Compound, Symmetry, Method, Remark, ΔE_mix vs. C2/m YVOSe₂ and C2/m YFeOSe₂ [meV per atom]
Y₂VFeO₂Se₄, #12, AM05+U, doubtful: it includes the strain energy of another functional's geometry, -3.622